DFT results

Bi2S2Se (space group R-3m), sheet, 1 layer | N12-SX | electron affinity: 4.9 eV